Calculations on an O atom (bonded to 2 In and 2 Zn; 3.56 Å from the defect) at an O vacancy (charge +2; the missing O was bonded to 1 In, 1 Ga and 1 Zn; nearest metals In at 2.2 Å, Zn at 2.2 Å, Ga at 2.8 Å, Zn at 3.1 Å and In at 3.5 Å) in InGaZnO₄ in a low-density amorphous state at 5.24 g/cm³ with LAK on r2SCAN geometries (remark: such values missed their lab check; a learned potential made the glass; includes a lasting rearrangement of the glass) yield a ¹⁷O quadrupole coupling constant (C_Q) of -2.87 MHz.